DFT results

HfSiO4 (I41/amd), N on O's site next to a vacancy of O, charge +2, spin 1/2, about Cs symmetry, nucleus: O with 1 Si at 1.63 Å and 2 Hf at 2.14 to 2.19 Å, 2.95 Å from the atom with the most spin, mean of 2 alike by HSE06 -> ¹⁷O HFC principal value Aii (lowest in magnitude) -0.21 MHz, intermediate-magnitude principal value of the ¹⁷O hyperfine tensor -0.29 MHz, largest-magnitude principal value of the ¹⁷O hyperfine tensor -3.76 MHz, core-polarisation term of the isotropic ¹⁷O HFCC 0.69 MHz
W_Rh defect 3.7 Å below the Rh(100) surface by RPBE on rescaled rev-vdW-DF2 geometries (remark: the same calculation in rev-vdW-DF2 missed its lab check on pure metals) -> substitution energy of W for Rh relative to bulk W and bulk Rh -0.85 eV
clean TiN(100) surface, reaction ZnEt2 → C4H9Zn* + H* (by C-H scission, on the surface's metal atoms; ZnEt2 = diethylzinc), 1.16 nm² supercell, gas pressure 10 Pa by transition-state theory on r2SCAN+rVV10 (remark: this method missed its lab check on sticking probabilities) -> Arrhenius activation energy of the surface reaction starting from the adsorbed state at 250 °C 1.63 eV, log10(A / s⁻¹) for the reaction from the adsorbed state at 250 °C 12.7, base-10 logarithm of the unimolecular rate constant from the adsorbed state in s⁻¹ at 250 °C -3.1, base-10 logarithm of the reverse rate coefficient in s⁻¹ at 250 °C 4.9, base-10 logarithm of the reactive sticking coefficient, 250 °C -8.9
cubic diamond (C), Si_C–N_C, lowest-energy configuration for each charge state by HSE06 -> ΔEf (q = 0) at a hydrostatic volume change ΔV/V0 = -1.5% 450 meV, ΔEf (q = 0) at a hydrostatic volume change ΔV/V0 = +1.5% -441 meV, strain-induced change in formation energy of the defect in charge state 0, most favourable orientation, (001) biaxial strain of -2% 855 meV, strain-induced change in formation energy of the defect in charge state 0, most favourable orientation, (001) biaxial strain of +2% -1130 meV, change in defect formation energy at -1% strain under uniaxial stress along [110] for charge state 0, most favorable orientation 189 meV, change in defect formation energy at +1% strain under uniaxial stress along [110] for charge state 0, most favorable orientation -371 meV
acetone adsorbed on Ru(0001), with a full layer of H in fcc hollows, coverage 0.99 per nm², reacted: C3H7O (with H from the surface, on Ru) by r2SCAN+rVV10 (remark: not checked against measurements; other products may be lower) -> energy change on reactive adsorption of the gas-phase molecule (negative if exothermic) -0.99 eV
MgCp2 adsorbed on Si(110), with one H on each top Si atom, molecular adsorption, coverage 0.80 nm⁻² by r2SCAN+rVV10 (remark: not checked against measurements) -> E_ads (negative for stable adsorption) -0.40 eV
amorphous In-Ga-Zn oxide (In:Ga:Zn = 1:3:2), O atom (bonded to 1 In and 2 Ga; to 2 In and 2 Ga without the defect; 2.59 Å from the defect) at an O vacancy holding one H (charge -1; as H on metal; the missing O was bonded to 2 In, 1 Ga and 1 Zn; nearest metals In at 2.0 Å, In at 2.2 Å, Ga at 2.2 Å, Zn at 2.3 Å and Ga at 3.5 Å) by r2SCAN (remark: not checked against measurements; a learned potential made the glass; metals trap two of the electrons, and in HSE06 such forms are almost never as stable as charge +1; without the cell's charged background, about 0.2 eV higher per unit of positive charge; with the core hole its sign may differ) -> initial-state O 1s core-level shift (CLS) from the mean O binding energy in the defect-free film 0.02 eV, ΔEB(O 1s, initial state) with respect to the same site in the defect-free cell -0.12 eV
CH₂CHCHC* on γ-TiAl(110) with Al termination by optB88-vdW//rev-vdW-DF2 (remark: the same calculation in rev-vdW-DF2 missed its lab check) -> formation energy relative to CH₄(g) and H₂(g) 3.86 eV